DFT results

SnSSe in P-3m1, two-dimensional crystal, 1 layer thick by HSE06@PBE -> calculated smallest direct gap 2.097 eV
Sb2SSeTe in R3m by PBE+D2 -> calculated smallest direct gap 0.580 eV